[PW91] InGaSeTe, sheet (remark: doubtful): electron affinity = 4.59 eV
[PBE] zinc-blende Si₀.₅Ge₀.₅(1 1 0) surface, H-terminated 9.9 Å slab: electron affinity = 3.44 eV
[PBE0@PBE] LiSi2N3, (110) film, about 9 Å thick (on the ordered crystal's own axes), with Ag for the outermost Li: electron affinity = 2.08 eV
[PBE+D3] ordered GaP₀.₅Sb₀.₅(112̄0) surface [P3m1], thickness t = 4.1 Å: electron affinity = 3.77 eV
[PBEsol] Sn₃Ge₃SeS₂Te₃(0 1 0) surface [Cm], thickness t = 18.6 Å: electron affinity = 4.10 eV
[LDA] BN (boron nitride) [P6̄m2], isolated sheet, 3L: electron affinity = 1.79 eV [observed: BN (cubic, F-43m): electron affinity -0.3 eV]
[HSE06@PBE] Al4GeO8 [C2/m], (001) surface, 7.6 Å film: electron affinity = 4.18 eV
[PBEsol] Li₂PdO₂(0 1 0) surface [Immm], thickness t = 3.8 Å: electron affinity = 2.66 eV